Computed values

Formula, Space group, Case, Functional, Remark, Surface energy [J/m²]
NbRh, P21/m, "(010) surface, 11.4 Å film", DFT-HSE06, doubtful: it includes the strain energy of another functional's geometry, 2.55